Calculated properties

- amorphous indium gallium zinc oxide with an atomic ratio of In:Ga:Zn = 4:1:1, Zn atom (bonded to 4 O; 3.74 Å from the defect) at an O vacancy (charge 0; the missing O was bonded to 1 In, 1 Ga and 2 Zn; nearest metals Ga at 1.6 Å, In at 1.7 Å, Zn at 2.4 Å, Zn at 2.5 Å and Zn at 3.5 Å): DFT-r2SCAN (remark: not checked against measurements; a learned potential made the glass; with the core hole its sign may differ) Zn 1s binding energy shift without final-state effects, relative to the Zn average in the defect-free film -0.07 eV, initial-state zinc 1s core-electron binding energy minus that of the same atom without the defect 0.19 eV
- monoclinic ZnGaInO4 [No. 10], nitrogen replacing oxygen (NO), row-ordered Ga/Zn, charge state -1, Cs symmetry: HSE06 at r2SCAN's lattice interatomic distance d_N–Ga from the defect N, averaged over 2 adjacent Ga atoms 1.869 Å
- reaction [CdCl(H2O)5]⁺ ⇌ [CdCl(OH)(H2O)3] + H2O + H⁺ in aqueous solution: DLPNO-CCSD(T)/CBS//B3LYP-D4 plus ωB97M-V/SMD solvation with no outer waters and a literature proton hydration energy (remark: the same calculation in ωB97M-V/SMD missed its lab check; the method's mean absolute error on like measurements is 4.4 log units) pKa (25 °C) 10.2
- atomic I on the mixed Al/Sc-terminated Al3Sc(111) surface: detailed balance with unit sticking on RPBE//rev-vdW-DF2 (remark: the same calculation in rev-vdW-DF2 missed its lab check on binding energies) log10(k_d/s⁻¹) for desorption at 200 °C -12.5, log10(k_d/s⁻¹) for desorption at 300 °C -7.9, log10(k_d/s⁻¹) for desorption at 400 °C -4.7
- bare Ru(0001), reaction [C5H6O2]H* + HfCp(NMe2)3 → [C5H6O2]Hf(C5H5)(NMe2)2* + HNMe2 (HfCp(NMe2)3 = (cyclopentadienyl)tris(dimethylamido)hafnium) at a full inhibitor layer of acetylacetone (enol) (bound by Hacac → C5H7O2* + ½ H2; 2.5 per nm²), 1.57 nm² cell: rev-vdW-DF2//r2SCAN+rVV10 (remark: not checked against measurements) E_TS relative to the separated reactants -0.03 eV, E_a from the adsorbed state 0.84 eV, reaction energy to the adsorbed products, relative to the separated reactants -0.71 eV, reaction energy including product desorption, relative to the separated reactants -0.37 eV
- Os [P63/mmc], free-standing 0.48 nm diameter [10-10] nanowire, 6 atoms per repeat: DFT-r2SCAN (remark: magnetic here, unlike the bulk, perhaps spuriously) density of states at the Fermi level 0.783 states/(eV atom)
- bilayer of a-Al2O3 on top of a-InGaZn4O7, O atom (bonded to 1 Al at 1.74 Å and 2 In at 2.09 to 2.14 Å; 2.3 Å into the amorphous InGaZn4O7 from the interface) in a stack: DFT-HSE06 (remark: one small model of the interface) IAO atomic charge of oxygen in the electronic ground state -0.90 e
- Σ9 (111)/(-1-15)[1-10] asymmetric tilt grain boundary in CsCl-type NiAl: DFT-r2SCAN closest Al-Al approach 2.62 Å, min. Al-Ni interatomic distance, d_min 2.25 Å, closest Ni-Ni approach 2.41 Å
- Si(100)-(2×1), with one F on each dimer atom, etch step (*Si)2GeF2 → the surface without it + GeF2(g) (GeF2 leaving; once the site has reacted with 1 F2; Ge in place of the reacting Si atom), 1.18 nm² cell: HSE06-D3(BJ)//r2SCAN+rVV10 with a ωB97M-V cluster correction (remark: not checked against measurements) E_rxn to the adsorbed product state 1.89 eV
- gas-phase dissociative attachment (e + InH3(NH3) → H + InH2(NH3)⁻, anion made up of weakly associated fragments): B2GP-PLYP-D3(BJ)//ωB97X-D3(BJ) (remark: not checked against measurements) thermochemical threshold at 0 K 2.12 eV
- organosilicate glass (SiCOH) with one methyl group to three Si (modelled as Si30C10O55H30), reaction Si-O + NH3 → Si-NH2 + H-O of one molecule with one Si-O bond, at one 1.62 Å bond picked as typical, with the attacked Si bonded to 4 O, and the leaving O to 2 Si at an angle of 137° to the bond: rev-vdW-DF2 on r2SCAN+rVV10 geometries (remark: not checked against measurements; the glass is a bond-switching model) E(pre-reaction complex) − E(empty glass) − E(free molecule) -0.22 eV
- surface-bound CH3C(O)CHCCH2 on silicon-terminated NiSi2(111): RPBE//rev-vdW-DF2 (remark: the same calculation in rev-vdW-DF2 missed its lab check on binding energies) G_ads (harmonic), 10 Pa, 200 °C 0.06 eV, G_ads (harmonic), 10 Pa, 300 °C 0.38 eV, G_ads (harmonic), 10 Pa, 400 °C 0.71 eV
- gas-phase ion-pair formation e⁻ + AlH(iBu) → AlH⁻ + iBu⁺ (rearranged) + e⁻: PBE0-D3(BJ)//ωB97X-D3(BJ) (remark: not checked against measurements) thermochemical threshold at 0 K 8.01 eV
- the reaction CO2* → CO* + O* on Ir(111) precovered with 3.9 C per nm², 1.03 nm² cell: RPBE//rev-vdW-DF2 (remark: the search may have missed a lower arrangement of the layer) reverse barrier height, E_b,rev, from products at infinite separation on the surface 1.21 eV, apparent activation barrier, referenced to the gas-phase reactant 1.61 eV, ΔE_TS relative to the clean surface (gas-phase reference for both) 0.52 eV
- single Fe atom on freestanding pristine monolayer 1H-MoTe2: r2SCAN+rVV10 (remark: this method missed its lab check) binding energy at the most stable site, relative to the free atom (positive = bound) 3.47 eV, energy at the penetration transition state, referenced to the free atom -0.78 eV, lowest-energy-site energy with respect to bulk iron 1.41 eV, saddle-point energy for Fe permeation through the sheet, relative to bulk Fe 4.11 eV
- the reaction CH2CHC(C)O* → CHCHC(C)O* + H* on Mo(321): r2SCAN+rVV10//rev-vdW-DF2 (remark: the same calculation in rev-vdW-DF2 missed its lab check) forward activation barrier from the adsorbed reactant 0.33 eV
- Cu2O(100) with 5.6 bridging OH/nm² (model of native copper oxide), reaction O-H* + Ru(cymene)(chd) → O-Ru(chd)(cymene·H)* (Ru(cymene)(chd) = (1,3-cyclohexadiene)(p-cymene)ruthenium), 1.43 nm² of surface per supercell: r2SCAN+rVV10 (remark: this method missed its lab check on barriers; a lower path may exist; crowded by its periodic images) E_a from the adsorbed state 1.85 eV
- polar o-Hf0.5Zr0.5O2 with 12.5% of the cations replaced by Ga and 3.12% of the O sites left vacant as compensation, film orientation (001), biaxial strain -2%, alloy model: one Hf14Zr14Ga4O62 SQS, domain state: single, tensor axes: 1 = long axis, 3 = P direction from the fluorite reference: DFT-PBEsol (remark: not checked against measurements) d33,f along the film normal -3.01 pm/V
- heavily gallium-doped 4H-SiC (P6_3mc) with 1.56% carbon-site substitution (7.6×10²⁰ cm⁻³), periodic supercell, dopant charge state q = 0, h site next to 4 Si, undoped r2SCAN cell parameters, site point group 3m, SOC not included: DFT-r2SCAN (remark: not checked against measurements; another form is close in energy, and other methods may prefer it; one dopant per cell can't show mixed charge states) free carriers per dopant in the host bands 0.00
- HN(CH3)2 adsorbed on Si-terminated tetragonal MoSi2(112) precovered with 2.4 N(CH3)2 per nm², slab area 1.24 × 10⁻¹⁴ cm² per cell: r2SCAN+rVV10//rev-vdW-DF2 (remark: the same calculation in rev-vdW-DF2 missed its lab check on clean surfaces) adsorption energy (negative values indicate binding) -1.46 eV, coverage-induced change in adsorption energy from the clean surface (positive if weaker) 0.10 eV
- Σ67(337)[1-10] symmetric tilt boundary in an fcc Cu bicrystal: RPBE (remark: the same calculation in r2SCAN missed its lab check; a lower structure may exist; may depend on the cell's size) grain boundary energy per unit area 0.536 J/m^2
- hydrogen interstitial (H_i) in amorphous Ga-Zn oxide with Ga:Zn = 5:1, q = -1, O–H group with O–Ga = 1.87 Å, O–Zn = 2.01, 2.19 Å, H···O = 1.48 Å to the next O: DFT-r2SCAN (remark: a learned potential made the glass; this method's wavenumbers just missed their lab check) harmonic O-H stretching frequency 2517 cm^-1, O–H bond distance 1.027 Å, QTAIM charge of H 0.63 e
- clean (100) surface of TiN, B atom (bonded to 3 Cl, and to N of the surface) of intact adsorbed BCl3, coverage 0.86 × 10¹⁴ cm⁻²: RPBE ΔSCF on r2SCAN+rVV10 geometries (remark: not checked against measurements) XPS chemical shift of B 1s vs. B bonded to 3 Cl in BCl3(g) (adsorbate-free surface work function added) -4.34 eV
- Ti/W interface with (0001)_hcp ∥ (110)_bcc, bottom layer first, 14 lower to 15 upper surface cells, strain at most 1%, close-packed rows parallel: PBEsol + Landauer transport (remark: the same calculation in r2SCAN missed its lab check; an idealized interface; may not be converged; its magnetic state is unsure) spin-up specific resistance 5.44 fΩ m², spin-resolved specific resistance (spin down) 5.44 fΩ m²
- gaseous (CF3CO)2O, name: trifluoroacetic anhydride: PBE0-D3(BJ)//ωB97X-D3(BJ) (remark: not checked against measurements) vertical EA 0.77 eV, first VDE of the corresponding monoanion 2.84 eV
- gas-phase ion-pair formation e⁻ + Zn(OH)(iPr-amd) → Zn(iPr-amd)⁺ + OH⁻ + e⁻, iPr-amd: N,N'-diisopropylacetamidinato: ωB97M-V//ωB97X-D3(BJ) (remark: not checked against measurements) thermochemical threshold at 0 K 8.94 eV
- polar orthorhombic (Pca21) ZrO2 with Sr on 3.12% of the cation sites and Ta on 6.25% of the cation sites, stress-free, one quasi-random Zr29Ta2SrO64 cell: DFT-r2SCAN (remark: not checked against measurements) direction-averaged optical permittivity 5.04
- amorphous indium gallium zinc oxide with an atomic ratio of In:Ga:Zn = 1:3:6, Ga atom (neighbours O at 1.85, 1.92 and 1.92 Å; H at 1.56 Å; nearest metal Zn at 2.82 Å; 1.56 Å from the defect) at an O vacancy holding one H (charge -1; as H on metal; the missing O was bonded to 1 Ga and 3 Zn; nearest metals Ga at 1.7 Å, Zn at 2.0 Å, Zn at 2.7 Å, Zn at 3.1 Å and Zn at 3.2 Å): DFT-r2SCAN (remark: such values missed their lab check; a learned potential made the glass; it may ionize in a larger cell; metals trap two of the electrons, and in HSE06 such forms are almost never as stable as charge +1) ⁷¹Ga quadrupole coupling C_Q (eQV_zz/h) -19.6 MHz, asymmetry parameter η of the electric field gradient tensor 0.19
- bare (10-10) facet of hexagonal wurtzite ZnO, O atom (in ClMoO2; bonded to Mo, and to Zn of the surface) of the adsorbed product of the step MoO2Cl2 → MoO2Cl* + Cl*, coverage 0.75 × 10¹⁴ cm⁻²: r2SCAN ΔSCF on r2SCAN+rVV10 geometries (remark: its lab check passed, but had no case like this; the product may have lower forms; less sure, as electrons probably drifted into a level that the hole pulls down) O 1s binding energy (referenced to the vacuum level of the adsorbate-free surface, calibrated to one measured line) 536.10 eV, ΔE_B(O 1s) relative to the substrate line 0.63 eV, final-state component of the O 1s CLS (referenced to the substrate line) -0.29 eV
- the sublimation In2(OtBu)6(s) → In2(OtBu)6(g), molecular crystal, space group P-1, 1 formula unit per primitive cell, an ordered model of a disordered crystal: r2SCAN-D4//rev-vdW-DF2 (remark: the same calculation in rev-vdW-DF2 missed its lab check on differences between like compounds) energy of sublimation in the static-lattice approximation 126.8 kJ/mol, heat of sublimation at 298 K 123.3 kJ/mol, D4 dispersion contribution to the static sublimation energy 97.2 kJ/mol
- aqueous half-reaction [TiO(H2O)5]²⁺ + e⁻ ⇌ [Ti(OH)2(H2O)4]⁺: r2SCAN-D4/SMD//B3LYP-D4 with 12 explicit outer waters (remark: the method's mean absolute error on like measurements is 0.30 V) standard reduction potential vs. SHE -0.42 V
- gas-phase EI fragmentation pathway IF2 + e⁻ → IF + F⁺ + 2e⁻: PBE0-D3(BJ)//ωB97X-D3(BJ) (remark: not checked against measurements) thermochemical threshold at 0 K 19.57 eV